Compound, Symmetry, Case, Method, Remark, Result
Ni2AuCuSn4, P2/m, "Ga substituting for Ni (next to 2 Cu and 6 Sn), 1 in 8", PBEsol, -, electronic density of states near the Fermi level (within about 0.4 eV) 0.404 states/eV per atom
Fe₂CoNiB₄, "Pm, no. 6", -, MS2, -, electronic density of states near the Fermi level (within about 0.4 eV) 0.417 states/eV per atom; spin polarization near EF -24.66 %; highest spin magnetic moment among all atomic sites 1.031 Bohr magnetons
rock-salt TiN, Fm-3m, "Hf substituting for Ti, 1 in 16", optB88-vdW, -, electronic density of states near the Fermi level (within about 0.4 eV) 0.413 states/eV per atom
rock salt ZrN, "Fm3̄m, no. 225", -, r2SCAN, -, electronic density of states near the Fermi level (within about 0.4 eV) 0.326 states/eV per atom
B1 NbC, -, -, PBE, doubtful, electronic density of states near the Fermi level (within about 0.4 eV) 0.372 states/eV per atom
VCoSb, "F4̄3m, no. 216", "Mo replacing vanadium (Mo_V), 1 out of 8", PBEsol, -, electronic density of states near the Fermi level (within about 0.4 eV) 1.046 states/eV per atom; spin polarization near EF 79.72 %; total magnetic moment per cell 8.995 Bohr magnetons; highest spin magnetic moment among all atomic sites 1.305 Bohr magnetons
Ge2Ga2Te5, P-3m1, -, LDA, -, electronic density of states near the Fermi level (within about 0.4 eV) 0.393 states/eV per atom
CuSi2P3, P3m1, "neutral P vacancy (next to 1 Cu and 3 Si), 24-atom cell", PBE, -, electronic density of states near the Fermi level (within about 0.4 eV) 0.301 states/eV per atom